We ran r2SCAN on Ta2WGe2 in P4/mbm and found that its elastic constant C33 is 289.0 GPa, its elastic constant C44 is 136.9 GPa, its Poisson's ratio (Hill average) is 0.288, its longitudinal speed of sound in a polycrystal is 5.019 km/s, its transverse speed of sound in a polycrystal is 2.739 km/s and its elastic Debye temperature is 360.6 K.
When RbGaAsH in P63mc is calculated with HSE06, the elastic constant C33 is 50.05 GPa, the elastic constant C44 is 22.00 GPa, the Poisson's ratio (Hill average) is 0.221, the longitudinal speed of sound in a polycrystal is 4.026 km/s, the transverse speed of sound in a polycrystal is 2.409 km/s and the elastic Debye temperature is 278.2 K.